RPBE predicts that C on Ge's site next to interstitial F in diamond-cubic Ge (Fd-3m) (at the measured lattice, charge -1, C2v symmetry, local vibrational mode: the highest of 3) (remark: the cell may be too small) has a harmonic vibrational frequency (64-site supercell, single k-point) of 552 cm-1.